{"compound": "bare Cu2O(111)", "system": "F atom (bonded to Cu of the surface; one of 2 alike) of reacted NF3 (split into NO (with O from the slab, with no bond to the surface) and 3 × F (on Cu)), coverage 0.81 per nm²", "method": "r2SCAN+rVV10", "remark": "another termination may be more stable; the surface is metastable, as it has a lower form; includes a rearrangement of the slab; other products may be lower", "length of the F-Cu bond to the substrate [Å]": 1.78, "height above the topmost non-hydrogen atom of the adsorbate-free surface [Å]": 1.0}